DFT results

Within DFT (PBEsol), Cu2MgTiS2Se2 (space group Fmm2) is found to have a formation energy of -0.81 eV per atom. Within r2SCAN meta-GGA, CaZn₂La (space group Fm-3m) is found to have a formation energy of -0.32 eV per atom. InGa4N3Sb2 (space group R3m) was studied in DFT (PBEsol), where its formation energy equals -0.04 eV per atom. Co3NCl2I (space group Pm) was studied in rVV10 (remark: doubtful), where its formation energy equals -0.30 eV per atom. Within r2SCAN meta-GGA, Ba₄SbTe₂I (space group I4/mmm) is found to have a formation energy of -1.92 eV per atom. Within HSE06 hybrid DFT, NbPt₆Sn (space group P4/mmm) (remark: doubtful: it includes the strain energy of another functional's geometry) is found to have a formation energy of -0.64 eV per atom. Ba₃Sb₂O₈ (space group R-3m) was studied in r2SCAN meta-GGA, where its formation energy equals -2.33 eV per atom. K₅AuAs₂ (space group R-3m) was studied in HSE06 hybrid DFT, where its formation energy equals -0.48 eV per atom. Within r2SCAN meta-GGA, MoNi (space group P4/nmm) is found to have a formation energy of 0.12 eV per atom. Within DFT-LDA, Li₂Cd₂PBi (space group R3m) is found to have a formation energy of -0.29 eV per atom. ScB₃N₄ (space group P-43m) was studied in PET-OMAD-S (machine-learned potential), where its formation energy equals -0.79 eV per atom. Within vdW-DF-cx, Ga₃NPAs (space group P3m1) (remark: doubtful: it includes the strain energy of another functional's geometry) is found to have a formation energy of -0.22 eV per atom. Within optB88-vdW, RbNa2AuO2 (space group Pnnm) (remark: doubtful: it includes the strain energy of another functional's geometry) is found to have a formation energy of -1.29 eV per atom. Within r2SCAN meta-GGA, Hf₂Zr₄Ga₃N₃ (space group P1) is found to have a formation energy of -1.23 eV per atom. Within DFT-LDA, Zn3Si (space group Pmm2) (remark: doubtful: it includes the strain energy of another functional's geometry) is found to have a formation energy of 0.20 eV per atom. Within DFT-LDA, chalcopyrite InGaP₂ is found to have a formation energy of -0.30 eV per atom. Within r2SCAN meta-GGA, Y2MoAl3 (space group R-3m) is found to have a formation energy of -0.44 eV per atom. Cd3HgS2Se2 (space group Pmm2) was studied in PET-OMAD-S (machine-learned potential), where its formation energy equals -0.49 eV per atom. HfPd₂Zn (space group P6₃/mmc) was studied in LAK, where its formation energy equals -0.54 eV per atom. Cu₂ZnSiS₂Te₂ (space group Fmm2) was studied in r2SCAN meta-GGA, where its formation energy equals -0.39 eV per atom. wolframite-type scandium orthoniobate (space group P2/c) was studied in r2SCAN meta-GGA, where its formation energy equals -3.37 eV per atom. KRbMgZn₂Se₄ (space group Cm) was studied in DFT (PBEsol), where its formation energy equals -1.00 eV per atom. Within r2SCAN meta-GGA, NbZn (space group P2₁/m) is found to have a formation energy of -0.07 eV per atom. Within r2SCAN meta-GGA, HfZr₃Au₂ (space group P4mm) is found to have a formation energy of -0.46 eV per atom.